First-principles data

compound & symmetry & system & functional & remark & result \\
\hline
hexagonal La$_{2}$O$_{3}$ & P$\bar{3}$m1 & nearest-neighbor Sr$_{\mathrm{La}}$–Si$_{\mathrm{La}}$ pair, q = 0, point group C1, approximately Cs & r2SCAN & - & ⟨d(Si–O)⟩ over 4 O neighbors of the defect Si 1.656 Å; total spin moment m$_{spin}$ 0 μB \\
a-In–Ga–Zn–O with cation ratio In:Ga:Zn = 5:1:3 & - & Zn atom (bonded to 4 O at 1.90 to 2.00 Å), quenched sample no. 6, free of defects & r2SCAN with semicore states & such values missed their lab check; a learned potential made the glass & zinc-67 quadrupolar coupling C_Q -20.4 MHz \\
hexagonal Ru & P6$_{3}$/mmc & interstitial C paired with Mn substituting for Ru, supercell of 96 sites, pair distance 4.50 Å, 1 shared host neighbour, C with 6 neighbouring Ru & r2SCAN & - & shortest C-Ru interatomic distance 1.99 Å \\
GaN & - & nearest-neighbor Mn$_{\mathrm{Ga}}$–Al$_{\mathrm{Ga}}$ pair, charge 0, spin 2, about Cs symmetry, nucleus: Al with 4 N at 1.87 to 1.90 Å, part of the defect, 3.2 Å from the atom with the most spin & PBEsol on HSE06 geometries & - & ²⁷Al quadrupolar coupling constant 0.57 MHz; Voronoi spin population of the atom 0.011 electrons \\
initially clean Si(100)-p(2×2) with buckled dimers after adsorption of 13.5 F atoms per nm² & - & surface unit cell of 1.18 nm² & r2SCAN+rVV10 & a rebuilt layer, which a real surface needn't reach; this method missed its lab check on level shifts & valence-band maximum (VBM) of the upper half-slab on the absolute vacuum scale -6.67 eV; conduction band minimum of the slab's upper half relative to vacuum -5.11 eV \\
Re(0001) surface, no adsorbates or surface termination groups & - & reaction W(CO)6 → W(CO)5* + CO* (dissociative adsorption), surface cell area 1.05 nm² & RPBE//r2SCAN+rVV10 & r2SCAN+rVV10 missed its lab check on barriers; a barrierless path may exist; a higher saddle may lie on the way; a lower path may exist; the saddle may be that of another motion & activation barrier relative to the adsorbed state 0.23 eV; saddle-point energy relative to the separated reactants -0.39 eV; reverse activation energy 0.27 eV; energetic span δE, max(E$_{j}$ − E$_{i}$) with state j after state i 1.09 eV \\
alpha-BeO & - & Sb diffusing interstitially, path: the lowest for long-range travel within one plane, charge -1 & HSE06 & a rival form or path lies close; not checked against measurements & activation volume for migration (positive when the barrier increases with pressure) 1.7 Å3; strain derivative of the migration barrier for biaxial strain in the (001) plane (tensile positive) 144 meV/%; min. dE_m/dε over orientations (uniaxial stress ∥ [100], tensile ε > 0) 2 meV/%; maximum strain derivative of the migration barrier over orientations, uniaxial stress along [100] (tensile strain positive) 111 meV/% \\
RhH(CO)$_{4}$* + O* → RhH(CO)$_{3}$* + CO$_{2}$* on Rh(111) (10.2 O/nm² precoverage) & - & 1.57 nm² surface supercell & rev-vdW-DF2 & this method missed its lab check on clean surfaces' barriers; it may split as it lands; the barrier may be too high, as the path starts above the reactants' lowest state & reaction barrier referenced to the separately adsorbed reactants 1.63 eV \\